Relaxed structures from a DFT study of these cases:
- an O dangling bond (backed by one Si) with F in place of the O near the interface of SiO2 on Si0.75Ge0.25(001) strained to Si
- an O dangling bond (backed by one Si) near the interface of SiO2 on Si0.75Ge0.25(001) strained to Si

They can include metastable forms and reference structures, such as a clean host or a free molecule. Learned potentials proposed many of the starting structures, and made any amorphous part.

A periodic cell (FGe20H5O68Si113), relaxed in r2SCAN:
207
Lattice="10.8886 0 0 0 10.8886 0 0.5327 0.1803 30.2467" pbc="T T T"
O 2.818 8.205 0.15
O 8.325 2.717 0.259
Si 4.405 4.116 0.621
Si 1.661 7.108 0.589
Si 3.942 9.326 0.623
Si 1.285 1.295 0.708
Si 9.148 9.111 0.743
Si 7.251 1.571 0.771
Si 7.455 7.387 0.758
Si 9.432 3.792 0.853
Si 2.817 5.419 1.837
Si 5.584 8.211 1.94
Si 2.832 0.05 1.963
Si 8.313 5.536 1.978
Si 0.099 8.209 1.963
Si 5.68 2.779 2.051
Si 8.297 10.855 2.097
Si 0.049 2.618 2.179
Si 4.217 1.411 3.323
Si 1.506 4.08 3.315
Si 4.206 6.78 3.253
Si 1.474 9.562 3.337
Si 6.994 4.158 3.401
Si 9.703 6.815 3.376
Si 6.856 9.557 3.407
Si 9.617 1.284 3.52
Si 2.874 8.179 4.647
Si 2.878 2.768 4.708
Ge 5.531 5.455 4.745
Si 8.3 8.195 4.71
Ge 5.511 0.03 4.786
Si 8.313 2.763 4.778
Ge 0.144 5.419 4.758
Ge 0.129 10.826 4.839
Ge 1.523 1.403 6.148
Ge 1.54 6.842 6.126
Ge 6.947 6.847 6.144
Si 4.157 9.507 6.136
Ge 6.933 1.417 6.174
Si 4.191 4.085 6.156
Si 9.665 4.066 6.176
Si 9.614 9.485 6.19
Si 5.551 2.764 7.548
Si 8.306 5.436 7.519
Si 2.87 5.454 7.539
Si 5.546 8.201 7.525
Si 11.008 8.16 7.529
Si 2.848 10.88 7.529
Si 8.296 10.893 7.544
Si 11.018 2.732 7.555
Si 4.189 1.387 8.87
Si 9.641 1.376 8.915
Si 1.516 4.076 8.892
Si 6.952 4.09 8.898
Si 4.208 6.837 8.908
Si 9.655 6.797 8.88
Si 1.481 9.521 8.885
Si 6.919 9.541 8.893
Si 8.298 8.168 10.218
Si 2.885 2.745 10.268
Si 8.302 2.752 10.291
Ge 5.576 5.445 10.289
Ge 11.006 5.41 10.271
Si 2.853 8.207 10.273
Ge 5.528 10.916 10.27
Ge 10.998 10.866 10.294
Si 9.599 9.478 11.645
Ge 1.536 1.377 11.678
Ge 6.896 1.421 11.704
Si 4.221 4.074 11.692
Si 9.658 4.069 11.704
Ge 1.516 6.799 11.673
Ge 6.98 6.837 11.696
Si 4.168 9.573 11.682
Si 11.041 2.723 13.047
Si 10.939 8.11 13.009
Si 5.559 8.242 12.996
Si 8.229 10.829 12.989
Si 2.914 5.439 13.067
Si 8.337 5.436 13.096
Si 2.861 10.91 13.134
Si 5.539 2.788 13.161
Si 9.613 1.293 14.256
Si 1.421 9.438 14.318
Si 1.556 4.063 14.406
Si 4.271 6.893 14.371
Si 6.882 9.532 14.429
Si 6.979 4.139 14.503
Si 9.649 6.805 14.499
Si 4.187 1.424 14.56
Si 10.899 10.754 15.596
Si 8.376 2.655 15.702
Si 2.809 8.166 15.701
Ge 11.093 5.416 15.817
Ge 5.774 5.746 15.84
Si 8.271 8.22 15.806
Si 3.028 2.981 15.94
Ge 5.583 10.923 15.906
O 1.072 0.879 16.33
Si 10.077 3.622 16.982
Si 4.21 4.609 17.076
Si 1.818 6.58 17.12
Si 3.962 9.618 17.096
Si 9.417 9.755 17.098
Si 7.302 1.166 17.154
O 2.322 2.637 17.443
Si 0.815 2.018 17.454
Ge 6.939 7.181 17.501
O 3.031 5.611 17.649
O 8.375 10.911 17.655
H 3.033 10.542 17.806
O 5.017 3.981 18.345
H 9.648 3.99 18.343
O 1.108 7.221 18.438
O 9.996 8.973 18.423
O 6.805 2.014 18.458
Si 5.341 8.564 18.611
O 0.343 1.256 18.802
Si 6.318 3.414 19.107
O 7.546 4.481 19.152
O 9.594 6.419 19.183
Si 10.634 7.675 19.169
Si 8.012 6.034 19.382
O 5.948 9.847 19.463
O 4.745 7.533 19.751
Si 10.915 1.233 20.379
O 5.837 3.128 20.608
O 9.322 1.163 20.715
O 11.042 8.131 20.666
O 4.658 0.792 21.009
O 0.642 2.588 20.994
O 7.758 6.339 20.971
Si 5.64 10.402 20.959
O 0.699 10.771 20.982
O 3.255 2.947 21.254
Si 4.553 7.665 21.36
Si 4.73 2.342 21.473
Si 10.933 9.429 21.623
O 7.034 10.882 21.596
O 1.574 4.96 21.668
O 3.029 7.256 21.712
Si 8.592 0.244 21.85
Si 1.799 3.357 21.794
O 4.914 9.197 21.774
O 9.352 9.704 21.875
O 5.521 6.672 22.177
Si 7.018 6.117 22.404
Si 2.34 6.072 22.574
O 6.997 4.556 22.857
O 5.231 2.524 22.999
O 0.791 9.159 23.02
O 8.758 0.974 23.273
F 1.668 2.916 23.306
O 3.498 5.247 23.335
O 7.69 6.975 23.603
O 1.357 6.696 23.683
Si 6.219 3.509 23.833
Si 0.662 8.059 24.196
O 10.013 7.734 24.468
Si 8.113 1.22 24.729
O 7.232 2.575 24.675
O 5.355 4.369 24.893
Si 3.939 5.14 24.879
Si 8.576 7.22 24.936
O 7.212 10.814 25.148
O 4.108 6.624 25.494
O 1.334 8.62 25.533
O 2.776 4.309 25.608
O 9.348 1.447 25.743
O 8.716 5.815 25.744
O 7.966 8.374 25.906
O 5.451 8.871 25.964
H 2.824 10.594 26.074
Si 6.904 9.575 26.158
O 0.77 2.713 26.371
Si 4.561 7.679 26.633
Si 2.146 9.438 26.668
Si 2.049 3.588 26.835
Si 10.178 2.252 26.867
O 9.362 3.617 27.217
Si 8.976 5.196 27.22
O 3.254 8.396 27.272
O 3.129 2.618 27.551
O 5.306 4.158 27.645
O 5.41 6.841 27.742
O 6.959 10.204 27.657
O 1.11 9.967 27.796
O 1.627 4.756 27.865
O 10.194 6.041 27.906
O 5.384 1.455 27.964
O 10.371 1.206 28.099
O 7.614 5.374 28.067
Si 4.574 2.828 28.235
Si 6.027 5.455 28.321
Si 6.167 0.247 28.719
Si 0.578 5.546 28.792
Si 11.032 10.784 28.803
O 9.917 9.767 29.411
O 1.378 6.76 29.502
O 5.113 10.203 29.528
H 7.705 7.329 29.57
O 7.223 0.951 29.71
O 4.421 3.126 29.825
O 10.89 4.503 29.873
O 5.76 5.38 29.927
H 2.337 2.424 29.966
O 0.962 0.357 30.114

A periodic cell (FGe20H5O68Si113), relaxed in HSE06:
207
Lattice="10.8886 0 0 0 10.8886 0 0.5327 0.1803 30.2467" pbc="T T T"
O 2.828 8.198 0.178
O 8.324 2.719 0.289
Si 4.414 4.124 0.63
Si 1.67 7.101 0.609
Si 3.947 9.32 0.646
Si 1.291 1.284 0.721
Si 7.252 1.57 0.788
Si 7.468 7.385 0.787
Si 9.16 9.114 0.761
Si 9.432 3.789 0.877
Si 2.83 5.421 1.855
Si 2.827 0.037 1.982
Si 8.318 5.532 2.004
Si 0.105 8.202 1.977
Si 5.591 8.207 1.958
Si 5.678 2.775 2.061
Si 8.3 10.854 2.109
Si 0.055 2.61 2.189
Si 4.214 1.408 3.33
Si 1.513 4.074 3.32
Si 4.212 6.781 3.269
Si 6.993 4.152 3.412
Si 9.707 6.814 3.39
Si 1.476 9.552 3.353
Si 6.862 9.554 3.417
Si 9.62 1.282 3.529
Si 2.881 2.765 4.715
Si 2.878 8.175 4.659
Si 8.304 8.194 4.717
Ge 5.512 0.028 4.79
Si 8.315 2.76 4.783
Ge 0.151 5.413 4.762
Ge 5.533 5.451 4.756
Ge 0.13 10.821 4.847
Ge 1.543 6.837 6.133
Ge 6.95 6.844 6.149
Si 4.16 9.504 6.141
Ge 1.525 1.4 6.154
Ge 6.935 1.414 6.178
Si 4.191 4.081 6.163
Si 9.668 4.063 6.179
Si 9.613 9.481 6.197
Si 5.551 2.762 7.549
Si 2.873 5.449 7.544
Si 8.31 5.432 7.52
Si 5.547 8.2 7.528
Si 11.008 8.156 7.53
Si 2.851 10.876 7.531
Si 8.296 10.89 7.547
Si 11.017 2.73 7.557
Si 4.19 1.385 8.867
Si 9.64 1.375 8.913
Si 1.516 4.072 8.891
Si 6.955 4.086 8.895
Si 4.207 6.836 8.906
Si 9.655 6.795 8.877
Si 1.482 9.517 8.882
Si 6.92 9.538 8.892
Si 8.299 8.165 10.212
Si 2.885 2.742 10.262
Si 8.301 2.749 10.286
Ge 5.577 5.442 10.282
Ge 11.006 5.409 10.267
Si 2.852 8.204 10.269
Ge 5.529 10.914 10.266
Ge 10.998 10.862 10.287
Si 9.598 9.475 11.636
Ge 1.537 1.373 11.669
Ge 6.896 1.419 11.702
Si 4.221 4.07 11.682
Si 9.656 4.067 11.694
Ge 1.515 6.798 11.671
Ge 6.979 6.836 11.688
Si 4.164 9.572 11.673
Si 11.039 2.721 13.031
Si 10.936 8.114 13.003
Si 5.553 8.24 12.983
Si 8.231 10.822 12.981
Si 2.917 5.434 13.056
Si 8.335 5.433 13.083
Si 2.86 10.906 13.125
Si 5.533 2.786 13.152
Si 9.618 1.291 14.238
Si 1.421 9.44 14.311
Si 1.553 4.059 14.384
Si 4.268 6.891 14.358
Si 6.876 9.527 14.413
Si 4.181 1.421 14.548
Si 6.975 4.138 14.486
Si 9.641 6.806 14.482
Si 10.893 10.753 15.584
Si 8.372 2.651 15.672
Si 2.809 8.161 15.688
Ge 11.091 5.415 15.785
Ge 5.771 5.746 15.826
Si 8.252 8.21 15.789
Si 3.014 2.977 15.921
Ge 5.578 10.917 15.888
O 1.051 0.861 16.353
Si 10.068 3.625 16.946
Si 7.301 1.166 17.127
Si 4.202 4.603 17.055
Si 1.812 6.573 17.098
Si 3.962 9.612 17.084
Si 9.401 9.747 17.066
Si 0.801 2.026 17.446
O 2.307 2.639 17.419
Ge 6.931 7.175 17.498
O 3.023 5.604 17.623
O 8.369 10.908 17.622
H 3.031 10.537 17.785
O 5.018 3.98 18.317
H 9.625 4.01 18.297
O 6.806 2.023 18.423
O 1.092 7.21 18.409
O 9.986 8.958 18.38
Si 5.333 8.564 18.611
O 11.214 1.31 18.814
Si 6.313 3.412 19.085
O 7.539 4.478 19.146
Si 10.626 7.675 19.142
O 9.586 6.422 19.181
Si 8.009 6.027 19.38
O 5.933 9.849 19.459
O 4.744 7.539 19.755
Si 10.905 1.258 20.387
O 5.821 3.116 20.578
O 11.043 8.154 20.627
O 9.316 1.185 20.732
O 4.649 0.789 21.008
O 0.632 2.601 21.021
O 7.759 6.325 20.968
Si 5.634 10.403 20.955
O 0.689 10.788 20.965
O 3.247 2.945 21.249
Si 4.56 7.67 21.363
Si 4.722 2.34 21.458
Si 10.926 9.441 21.593
O 7.031 10.883 21.581
O 1.58 4.96 21.692
O 3.042 7.251 21.717
Si 8.585 0.244 21.845
Si 1.801 3.359 21.809
O 4.912 9.202 21.773
O 9.346 9.708 21.841
O 5.54 6.693 22.182
Si 7.028 6.12 22.406
Si 2.344 6.081 22.586
O 6.984 4.563 22.861
O 5.228 2.528 22.978
O 0.777 9.166 22.99
O 8.747 0.942 23.282
F 1.686 2.906 23.315
O 3.495 5.262 23.355
O 7.721 6.965 23.601
O 1.356 6.719 23.679
Si 6.209 3.505 23.824
Si 0.665 8.086 24.183
O 10.023 7.762 24.486
Si 8.107 1.218 24.731
O 7.225 2.568 24.653
O 5.34 4.343 24.894
Si 3.939 5.137 24.894
Si 8.59 7.232 24.94
O 7.206 10.824 25.176
O 4.132 6.615 25.509
O 1.356 8.67 25.497
O 2.769 4.325 25.629
O 9.345 1.468 25.734
O 8.743 5.836 25.758
O 7.96 8.383 25.899
O 5.452 8.869 25.987
H 2.847 10.616 26.113
Si 6.901 9.579 26.175
O 0.775 2.711 26.383
Si 4.562 7.675 26.646
Si 2.151 9.45 26.667
Si 2.048 3.59 26.849
Si 10.178 2.256 26.865
O 9.371 3.624 27.217
Si 8.986 5.203 27.229
O 3.244 8.388 27.263
O 3.136 2.628 27.559
O 5.322 4.154 27.66
O 6.949 10.204 27.675
O 5.401 6.837 27.762
O 1.099 9.959 27.789
O 1.617 4.744 27.886
O 10.199 6.038 27.933
O 5.378 1.456 27.997
O 10.363 1.194 28.084
O 7.617 5.385 28.06
Si 4.577 2.834 28.25
Si 6.034 5.456 28.331
Si 6.166 0.247 28.742
Si 0.579 5.539 28.816
Si 11.033 10.783 28.799
O 9.93 9.769 29.432
O 1.391 6.742 29.528
H 7.725 7.317 29.602
O 5.122 10.205 29.56
O 7.224 0.952 29.728
O 4.413 3.148 29.833
O 10.887 4.507 29.901
O 5.777 5.377 29.936
H 2.379 2.417 30.006
O 0.973 0.372 30.095
